First-principles data

Task: estimate the GGA-PBEsol result for the band of the umbrella of CH3 bonded to N (4 modes per cell) at the reacting site after the step O-SiMe3* + SiH(NMe2)3 → O-SiH(NMe2)2* + SiMe3(NMe2) (earlier: SiMe3(NMe2) binds at O-H and loses NMe2 as HNMe2) on α-cristobalite SiO₂(101) with a single-silanol density of 4.9 nm⁻² (cell area 1.6 nm²) (remark: not checked against measurements; the product may have lower forms; rough, from few k-points).
Answer: infrared intensity (per cell, summed over both in-plane directions) 11 km/mol